Sm2O3 (Ia-3): theory against experiment

Lattice thermal conductivity at 300 K: calculated: Boltzmann equation in PET-OMat, on a structure that the potential relaxed and DFT didn't, by the Boltzmann equation in a learned potential 8.95 W/(m K) | measured: 2.07 W/(m K) (thermal conductivity, cubic, Mn2O3 type)